1. bare alpha-quartz SiO$_{2}$ (0001) with bridging-oxygen (siloxane) termination, reaction NH3 → NH2* + H* (dissociative adsorption), 1.44 nm² cell: transition-state theory on r2SCAN+rVV10 (remark: this method missed its lab check on barriers; another bond may react more easily; may be largely strain; the saddle may be that of another motion) decadic logarithm of the rate of passage over the barrier (s⁻¹ per empty site) starting from gas at 1 Torr and 100 °C -26.3, decadic logarithm of the rate of passage over the barrier (s⁻¹ per empty site) starting from gas at 1 Torr and 200 °C -20.3, decadic logarithm of the rate of passage over the barrier (s⁻¹ per empty site) starting from gas at 1 Torr and 300 °C -16.4, decadic logarithm of the rate of passage over the barrier (s⁻¹ per empty site) starting from gas at 1 Torr and 400 °C -13.6, log10 of the rate constant (s⁻¹) for reaction from the adsorbed state at 100 °C -17.5
2. Si(110), with one H on each top Si atom, etch step (*Si)(*SiH)2Si• + BCl3(g) → (*Si)(*SiH)2SiCl + BCl2(g) (the dangling bond taking Cl from BCl3), 1.25 nm² cell: transition-state theory on r2SCAN+rVV10 (remark: this method missed its lab check on barriers; semilocal DFT tends to lower or remove radicals' barriers; the products lie above the transition state) log base 10 of the number of barrier crossings per second per open site from the gas at 25 °C and 1 Torr -9.4, log base 10 of the number of barrier crossings per second per open site from the gas at 250 °C and 1 Torr -4.4, log base 10 of the number of barrier crossings per second per open site from the gas at 600 °C and 1 Torr -1.5, log10 of the rate constant in s⁻¹ for reaction from the adsorbed state at 25 °C -2.9, log10 of the rate constant in s⁻¹ for reaction from the adsorbed state at 250 °C 3.8, log10 of the rate constant in s⁻¹ for reaction from the adsorbed state at 600 °C 7.3
3. hydrogen-passivated germanium (111) surface, reaction GeH3SiH3(g) + H* → SiH3* + GeH4(g) (exchange with a surface group; the two bonds swap partners) at a surface Ge atom, 1.25 nm² cell: transition-state theory on ωB97M-V//r2SCAN+rVV10 (remark: not checked against measurements) decadic logarithm of the rate per available site in 1/s, from the gas phase over the barrier, at 1 Torr and 300 °C -17.8, decadic logarithm of the rate per available site in 1/s, from the gas phase over the barrier, at 1 Torr and 400 °C -14.7, decadic logarithm of the rate per available site in 1/s, from the gas phase over the barrier, at 1 Torr and 500 °C -12.4, log10 of the rate constant in s⁻¹ from the adsorbed state at 300 °C -9.4, log10 of the rate constant in s⁻¹ from the adsorbed state at 400 °C -6.1, log10 of the rate constant in s⁻¹ from the adsorbed state at 500 °C -3.6